Calculated properties

We ran r2SCAN on hexagonal HfNiIr in P6₃/mmc and found that its mean Bader charge (Hf) is 1.77 e, its mean Bader charge (Ni) is -0.53 e and its mean Bader charge (Ir) is -1.24 e.
When Sr5Bi2O2 in P4/mmm is calculated with r2SCAN+rVV10, the mean Bader charge (Sr) is 1.42 e, the mean Bader charge (Bi) is -2.00 e and the mean Bader charge (O) is -1.55 e.